First-principles data

When the La-Ag compound La3Ag2 [Fmmm] is calculated with DFT-LDA, the computed E_gap is 0.00 eV.

We ran WC on rutile-type RuO2(110) surface (15.8 Å film) and found that its density of states within about 0.2 eV of the Fermi energy is 0.619 states/eV per atom.

When a neutral Ta vacancy in Ta2WGe3Si3 [C2] (27-atom cell) is calculated with r2SCAN meta-GGA, the average outward displacement of the defect's nearest neighbors is -0.069 Å and the largest host-atom relaxation distance is 0.170 Å.

We ran HSE03 on Ti3GeN2 [P63/mmc] and found that its density of states within about 0.4 eV of the Fermi energy is 0.369 states/eV per atom.

We ran HSE06 hybrid DFT on P substituting for N (site 1 of 3) in Al5BN3As3 [P3m1] (1 in 12) and found that its density of states within about 0.4 eV of the Fermi energy is 0.060 states/eV per atom.

When a neutral missing tin atom (site 2 of 4) in Sn4S3Se2Te3 [P3m1] (36-atom cell) is calculated with GAM, the density of states within about 0.4 eV of the Fermi energy is 0.193 states/eV per atom.

We ran DFT-LDA on a neutral missing indium atom (site 1 of 2) in indium aluminum arsenide (In4Al3As7) [Imm2] (28-atom cell, from the pure elements) (remark: doubtful: it includes the strain energy of another functional's geometry) and found that its E_f is 3.62 eV.

We ran HSE06 hybrid DFT on niobium replacing calcium in calcium copper oxide (CaCu2O3) [Pmmn] (1 in 8) and found that its ΔE_sub is -1.88 eV.

When barium manganese nitride (Ba3MnN3) [P63/m] is calculated with DFT (PBEsol), the density of states within about 0.4 eV of the Fermi energy is 0.503 states/eV per atom, the spin polarization ratio near the Fermi energy is 45.61 % and the highest spin moment of any atom is 0.737 μ_B.

We ran r2SCAN+SOC on Ti4HfC2N3 [C2/m] and found that its density of states within about 0.2 eV of the Fermi energy is 0.320 states/eV per atom.

When the Nb-Pt-Au compound Nb10PtAu [P-1] is calculated with DFT (PBEsol), the longitudinal sound speed in the polycrystalline material is 5.118 km/s, the S-wave velocity of the polycrystalline material is 2.359 km/s and the Debye temperature derived from elastic moduli is 306.0 K.

When a neutral missing cobalt atom in Sc-Co-In compound Sc3CoIn2 [P4/mmm] (24-atom cell) is calculated with HISS (remark: doubtful), the total magnetization of the cell is 0.288 μ_B.

When a neutral missing scandium atom in La-Sc-Ni-Sn compound LaScNi2Sn2 [C2/m] (24-atom cell) is calculated with r2SCAN+rVV10, the density of states within about 0.4 eV of the Fermi energy is 0.661 states/eV per atom.

We ran GFN1-xTB (tight binding) on a neutral interstitial carbon atom in scandium zirconium selenide (ScZr4Se8) [R-3m] (26-atom cell) (remark: doubtful: it relaxed to a cell whose proportions differ from the given one's by over 8%) and found that its density of states within about 0.4 eV of the Fermi energy is 2.229 states/eV per atom.

We ran MS1 on the (100) surface of Mg2Pd2In3 [C2/m] (9.1 Å film) and found that its work function φ is 3.93 eV.

When Fe4La2AsPN2 [Amm2] is calculated with MACE-MPA-0 (machine-learned potential), the Debye temperature derived from elastic moduli is 355.7 K.

We ran PBEsol+DMFT on tungsten replacing vanadium (site 2 of 2) in InV4C2Sb [P-6m2] (1 in 16) and found that its highest long-lived on-site d-electron moment in the paramagnetic (PM) phase is 0.272 μ_B and its maximum short-time (τ = 0) d-shell moment is 1.827 μ_B.

When a thin film exposing the (110) face of yttrium telluride (Y5Te) (about 13 Å thick) is calculated with v2-sregTM, the work function φ is 3.07 eV.

We ran DFT (PBEsol) on aluminum replacing manganese in a sheet of calcium manganese chloride (CaMnCl4) (1 in 6) and found that its computed max. energy gap near E_F is 1.870 eV and its computed occupied-unoccupied gap is 0.033 eV.

We ran DFT (PBEsol) on the Pd-In compound Pd7In3 [C2/m] and found that its Debye temperature derived from elastic moduli is 291.9 K.

We ran DFT (PBEsol) on the Mg-Pd compound Mg5Pd [P4/mmm] and found that its lowest optical-branch frequency at the BZ center (negative for an imaginary mode) is 81.16 1/cm.

We ran r2SCAN meta-GGA on a (010) slab of zirconium sulfide (Zr3S) [Cmcm] (15.0 Å film) and found that its computed E_gap is 0.00 eV.

When the Ba-La compound BaLa3 [R-3m] is calculated with DFT (PBEsol), the computed E_gap is 0.00 eV.

When V4Fe5Ga [P4/mmm] is calculated with DFT (PBEsol), the K_0 is 235 GPa.